Calculated properties

Q: What does r2SCAN+rVV10 give for PtSe4 (#14)?
A: The reflectivity at 450 nm is 48 %, the reflectivity at 550 nm is 48 %, the reflectivity at 633 nm is 45 % and the reflectivity at 650 nm is 45 %.

Q: What does r2SCAN give for BaLaNi2As2 (#164)?
A: The reflectivity at 450 nm is 31 %, the reflectivity at 550 nm is 34 %, the reflectivity at 633 nm is 40 % and the reflectivity at 650 nm is 41 %.